{"compound": "aluminum nitride (AlN)", "system": "neutral aluminum vacancy defect, 36-atom cell, Al-rich", "method": "r2SCAN+D3(BJ)", "remark": "doubtful: it includes the strain energy of another functional's geometry", "ΔEf [eV]": 9.7}